SnGeSi2O8 (Immm, No. 71)
functional: PBEsol
mh* (harmonic average over directions): 1.343 m_e

TiSiC2 (P63mc, No. 186), -1.5% uniaxial strain along [1-100]
functional: PBE
mh* (harmonic average over directions): 0.530 m_e
strain energy: 2.277 meV atom⁻¹
uniaxial stress σ (positive in tension): -4.064 GPa

TiO2 (Fd-3m, No. 227), at 4.5 GPa
functional: PBE
remark: doubtful
mh* (harmonic average over directions): 1.291 m_e
experiment: TiO2 (anatase, I41/amd) at ambient pressure: hole mass 0.8 m_e

cubic CsSnBr3, +2% uniaxial strain along [110], other dimensions held
functional: PBE
mh* (harmonic average over directions): 0.084 m_e
strain energy: 1.503 meV atom⁻¹
uniaxial stress σ (positive in tension): 0.572 GPa

Mg2GeSiO6 (R3), -3.6% biaxial strain in the (0001) plane
functional: PBEsol
mh* (harmonic average over directions): 1.549 m_e
strain energy: 40.69 meV atom⁻¹
mean in-plane normal stress in the tension-positive convention: -19.99 GPa

CdHgZn2S4 (P3m1, No. 156)
functional: PBE
mh* (harmonic average over directions): 0.322 m_e
Hill-averaged shear modulus GH: 22.23 GPa
aggregate Young's modulus Y (VRH): 59.15 GPa
elastic stiffness constant C11: 84.88 GPa
elastic stiffness constant C12: 43.71 GPa

MgZn3O4 (Pmm2), -1.5% biaxial strain in the (001) plane
functional: BLYP+D3
remark: doubtful
mh* (harmonic average over directions): 0.627 m_e

Al4Te2SeS (Pm, No. 6), +1% biaxial strain in the (100) plane
functional: PBE
mh* (harmonic average over directions): 1.680 m_e
strain energy: 0.814 meV atom⁻¹
mean in-plane normal stress in the tension-positive convention: 0.463 GPa

Mg3CdZn4O8 (Pm), -2% uniaxial strain along [001]
functional: PBE+D4
mh* (harmonic average over directions): 0.668 m_e

ordered Ge0.25Si0.75 (Cm, No. 8)
functional: LDA
mh* (harmonic average over directions): 0.179 m_e

ScAlN2 (R-3m)
functional: LDA
mh* (harmonic average over directions): 0.437 m_e

YSc6GaN8 (C2/m, No. 12)
functional: PBE
mh* (harmonic average over directions): 0.360 m_e